tetragonal Sn₄AuPd₁₅ in P4/mmm, tetragonal, 119Sn Mössbauer spectrum; DFT (r2SCAN); mean isomer shift against CaSnO3 or SnO2 1.64 mm/s
monoclinic Sn₄CaSr₃O₁₂ in Pm, monoclinic, 119Sn Mössbauer spectrum; DFT (r2SCAN); mean isomer shift against CaSnO3 or SnO2 0.06 mm/s
La3CuSn2 in Pnma, 119Sn Mössbauer spectrum; DFT (r2SCAN); mean isomer shift against CaSnO3 or SnO2 1.83 mm/s
tetragonal Sn₄InPd₁₅ in P4/mmm, tetragonal, 119Sn Mössbauer spectrum; DFT (r2SCAN); mean isomer shift against CaSnO3 or SnO2 1.69 mm/s
tetragonal Sn₃Pt₄PdLa₂ in P4̄m2, tetragonal, 119Sn Mössbauer spectrum; DFT (r2SCAN); mean isomer shift against CaSnO3 or SnO2 1.60 mm/s
Ca3In2Sn3 in Cmcm, 119Sn Mössbauer spectrum; DFT (r2SCAN); mean isomer shift against CaSnO3 or SnO2 2.12 mm/s
monoclinic Sn₂NiMg₂ in C2/m, monoclinic, 119Sn Mössbauer spectrum; DFT (r2SCAN); mean isomer shift against CaSnO3 or SnO2 1.94 mm/s
Ca2PdCu3Sn4 in P-4m2, 119Sn Mössbauer spectrum; DFT (r2SCAN); mean isomer shift against CaSnO3 or SnO2 1.89 mm/s
Ba2PtSn2 in C2/m, 119Sn Mössbauer spectrum; DFT (r2SCAN); mean isomer shift against CaSnO3 or SnO2 1.98 mm/s
orthorhombic Sn₅Ca in Immm, orthorhombic, 119Sn Mössbauer spectrum; DFT (r2SCAN); mean isomer shift against CaSnO3 or SnO2 2.49 mm/s
monoclinic Sn₃Ga₅Ba₂ in C2/c, monoclinic, 119Sn Mössbauer spectrum; DFT (r2SCAN); mean isomer shift against CaSnO3 or SnO2 2.10 mm/s
tetragonal Sn₄Au₃CaBa₂ in P4̄m2, tetragonal, 119Sn Mössbauer spectrum; DFT (r2SCAN); mean isomer shift against CaSnO3 or SnO2 2.15 mm/s
monoclinic Sn₂Ba₃P₄ in P2₁/c, monoclinic, 119Sn Mössbauer spectrum; r²SCAN+rVV10; mean isomer shift against CaSnO3 or SnO2 1.75 mm/s
tetragonal Sn₄Cu₃RhLa₂ in P4̄m2, tetragonal, 119Sn Mössbauer spectrum; DFT (r2SCAN); mean isomer shift against CaSnO3 or SnO2 1.80 mm/s
rhombohedral Sn₄MgTe₅ in R3̄m, rhombohedral, 119Sn Mössbauer spectrum; r²SCAN+rVV10; mean isomer shift against CaSnO3 or SnO2 3.56 mm/s
tetragonal Sn₄CuIr₃Sr₂ in P4̄m2, tetragonal, 119Sn Mössbauer spectrum; DFT (r2SCAN); mean isomer shift against CaSnO3 or SnO2 1.65 mm/s
tetragonal Sn₃Pd₄Sr₂Si in P4̄m2, tetragonal, 119Sn Mössbauer spectrum; DFT (r2SCAN); mean isomer shift against CaSnO3 or SnO2 1.84 mm/s
tetragonal Sn₄PtNi₃Ca₂ in P4̄m2, tetragonal, 119Sn Mössbauer spectrum; DFT (r2SCAN); mean isomer shift against CaSnO3 or SnO2 1.72 mm/s
orthorhombic Sn₄Rh₂Y in Pnma, orthorhombic, 119Sn Mössbauer spectrum; DFT (r2SCAN); mean isomer shift against CaSnO3 or SnO2 1.81 mm/s
tetragonal Sn₄AgPd₃La₂ in P4̄m2, tetragonal, 119Sn Mössbauer spectrum; DFT (r2SCAN); mean isomer shift against CaSnO3 or SnO2 1.76 mm/s
KSn5Br11 in C2/m, 119Sn Mössbauer spectrum; r²SCAN+rVV10; mean isomer shift against CaSnO3 or SnO2 4.01 mm/s
rhombohedral Sn₆CaSr in R3̄m, rhombohedral, 119Sn Mössbauer spectrum; DFT (r2SCAN); mean isomer shift against CaSnO3 or SnO2 2.52 mm/s
monoclinic BiSn₄ in P2₁/c, monoclinic, 119Sn Mössbauer spectrum; r²SCAN+rVV10; mean isomer shift against CaSnO3 or SnO2 2.71 mm/s
monoclinic Sn₄Ir₂La₃ in C2/m, monoclinic, 119Sn Mössbauer spectrum; DFT (r2SCAN); mean isomer shift against CaSnO3 or SnO2 1.88 mm/s